Task: estimate the DFT-r2SCAN result for Ba2ThTcO6 (Fm-3m).
Answer: n(Ba 5p) per atom summed over filled states 5.9, DOS-weighted average of E − E_VBM over occupied Ba 5p states -12.82 eV, n(Th 6d) per atom summed over filled states 1.6, DOS-weighted average of E − E_VBM over occupied Th 6d states -4.14 eV, n(Th 5f) per atom summed over filled states 0.8 and DOS-weighted average of E − E_VBM over occupied Th 5f states -3.17 eV

Task: estimate the DFT-r2SCAN result for BaFe2AsP (#107).
Answer: n(As 4p) per atom summed over filled states 4.4, centre of gravity of the occupied As 4p states with respect to the Fermi energy -3.31 eV, n(P 3p) per atom summed over filled states 4.3 and centre of gravity of the occupied P 3p states with respect to the Fermi energy -3.58 eV

Q: What does DFT-r2SCAN give for intermetallic Sc4Pd2CuAu (#166)?
A: The n(Sc 3d) per atom summed over filled states is 1.8, the centre of gravity of the occupied Sc 3d states with respect to the Fermi energy is -2.25 eV, the n(Pd 4d) per atom summed over filled states is 9.3, the centre of gravity of the occupied Pd 4d states with respect to the Fermi energy is -3.62 eV, the n(Cu 3d) per atom summed over filled states is 9.7 and the centre of gravity of the occupied Cu 3d states with respect to the Fermi energy is -3.29 eV.

Q: What does r²SCAN+rVV10 give for cobalt manganese telluride (CoMnTe2) (#115)?
A: The n(Te 5p) per atom summed over filled states is 4.5 and the centre of gravity of the occupied Te 5p states with respect to the Fermi energy is -3.15 eV.

Q: What does DFT-r2SCAN give for calcium nickel ruthenium carbide (Ca4Ni2RuC5) (#12)?
A: The n(Ni 3d) per atom summed over filled states is 8.8, the centre of gravity of the occupied Ni 3d states with respect to the Fermi energy is -2.06 eV, the n(Ru 4d) per atom summed over filled states is 7.4, the centre of gravity of the occupied Ru 4d states with respect to the Fermi energy is -1.77 eV, the n(C 2p) per atom summed over filled states is 3.5 and the centre of gravity of the occupied C 2p states with respect to the Fermi energy is -4.60 eV.

Q: What does DFT-r2SCAN give for intermetallic BaPdIn6 (#123)?
A: The n(In 5p) per atom summed over filled states is 2.2 and the centre of gravity of the occupied In 5p states with respect to the Fermi energy is -3.02 eV.

Task: estimate the r²SCAN+rVV10 result for calcium tin sulfide (Ca2SnS4) (#62).
Answer: n(Sn 5s) per atom summed over filled states 1.1, DOS-weighted average of E − E_VBM over occupied Sn 5s states -7.87 eV, n(Sn 5p) per atom summed over filled states 2.0, n(S 3p) per atom summed over filled states 5.0 and DOS-weighted average of E − E_VBM over occupied S 3p states -1.41 eV

Q: What does DFT-r2SCAN give for La3Pd2Zn2Ge4 (Immm)?
A: The n(Zn 3d) per atom summed over filled states is 9.9, the centre of gravity of the occupied Zn 3d states with respect to the Fermi energy is -7.73 eV, the n(Ge 4s) per atom summed over filled states is 1.4, the centre of gravity of the occupied Ge 4s states with respect to the Fermi energy is -8.71 eV, the n(Ge 4p) per atom summed over filled states is 3.2 and the centre of gravity of the occupied Ge 4p states with respect to the Fermi energy is -2.66 eV.